Simulation summary

Compound & Symmetry & System & Method & Remark & Result \\
\hline
AuO & #88 & point defect N$_\text{O}$, substituted fraction x = 1/16 & DD-RSH-CAM & - & computed widest gap near the Fermi level 1.436 eV; computed gap between filled and empty levels 1.436 eV; net spin moment of the cell 1 μB; largest spin moment on one atom 0.642 μB \\
SrCaTi2F12 & R-3m & - & r2SCAN & - & computed band gap 4.9 eV \\
CaPtP & P63/mmc & (11-20) surface, 4.0 Å film & rev-vdW-DF2 & - & work function 4.0 eV \\
CaSr$_2$O$_3$ (10$\bar{1}$0) surface & #164 & 6.1 Å thick film & optB86b-vdW & - & computed band gap 1.1 eV \\
IrSbAs (100) surface & #14 & 11.6 Å thick film & HSEsol & - & ionization energy 5.0 eV \\
InAlSb2 & P-4m2 & neutral In vacancy, 32-atom cell & r2SCAN & - & mean outward shift of the defect site's first shell of neighbours -0.359 Å; largest shift of a host atom 0.399 Å \\
Ga$_6$NiCo$_5$ (010) surface & #65 & 12.0 Å thick film & HSE06 & doubtful: it includes the strain energy of another functional's geometry & surface energy 1.0 J/m² \\
Al$_2$ZnPtCa & #107 & - & SevenNet-l3i5 (machine-learned potential) & - & volume 20 Å³ per atom \\
AgRaSF (100) surface & #129 & 6.4 Å thick film & HISS+SOC & - & ionization energy 4.6 eV \\
spinel Ni$_2$GeO$_4$ & - & point defect In$_\text{Ni}$, substituted fraction x = 1/8 & DD-RSH-CAM & doubtful: the moment doesn't fit the electron count, so bands are partly filled on this k-mesh & computed widest gap near the Fermi level 3.507 eV; computed gap between filled and empty levels 0.000 eV; net spin moment of the cell 14 μB; largest spin moment on one atom 1.843 μB \\
SrAu2In & P63/mmc & - & PBEsol & - & computed band gap 0.0 eV \\
Ni$_2$PtCoFe$_2$ (110) surface & #99 & 3.6 Å thick film & HISS & doubtful: it includes the strain energy of another functional's geometry & surface energy 1.6 J/m² \\
Hg$_4$TeSO$_8$ & #3 & two-dimensional (2D) nanosheet, 2 ML & HSE06@PBE & doubtful & electron affinity 5.9 eV \\
V$_7$Ti & #166 & point defect v$_\text{V}^{×}$ (next to 1 Ti and 13 V), 32-atom supercell & r2SCAN & - & mean outward shift of the defect site's first shell of neighbours -0.053 Å; largest shift of a host atom 0.457 Å \\
Al$_6$PtY$_2$Ge$_4$ & #166 & point defect Ge$_\text{Al}^{×}$ (next to 3 Ge and 1 Pt), 52-atom simulation cell, with respect to the elemental phases & HSE06 & doubtful: it includes the strain energy of another functional's geometry & formation energy 1.4 eV \\
C14 Laves phase Co$_2$Ta & - & point defect Sn$_\text{Co}$ (site 2 of 2), substituted fraction x = 1/24 & PET-OMat-S (machine-learned potential) & - & substitution energy 1.0 eV \\
α-YC$_2$ & - & point defect Si$_\text{C}$, substituted fraction x = 1/16 & LDA & - & density of states within about 0.4 eV of the Fermi level 0.271 states/eV per atom \\
Ti$_2$HfSiO$_8$ & #3 & point defect V$_\text{Ti}^{×}$ (site 2 of 2), 24-atom supercell & TASK & - & net spin moment of the cell 4 μB; largest spin moment on one atom 0.749 μB \\
MoNb$_2$Zr$_3$N$_6$ & #187 & point defect Mo$_\text{Zr}^{×}$ (site 2 of 2), 48-atom simulation cell, with respect to the elemental phases & PBEsol & - & formation energy 2.3 eV \\
Ta3TiC4 & - & (11-20) film, about 8 Å thick ({110} on the underlying cubic axes), with Nb for the outermost Ta & HSE06 & - & density of states within about 0.2 eV of the Fermi level 0.237 states/eV per atom \\
Ni$_8$W (001) surface & #139 & 3.5 Å thick film & r2SCAN & - & density of states within about 0.2 eV of the Fermi level 1.551 states/eV per atom \\
BiSc$_3$C & #166 & - & HSE06 & - & density of states within about 0.4 eV of the Fermi level 0.556 states/eV per atom \\
Hf5ZrC2N4 & P-3m1 & neutral Hf vacancy (site 1 of 3), 36-atom cell, from the pure elements & r2SCAN & - & formation energy 2.1 eV \\
Co$_8$V (110) surface & #139 & 15.7 Å thick film & MEAM (force field) & - & surface energy 2.2 J/m² \\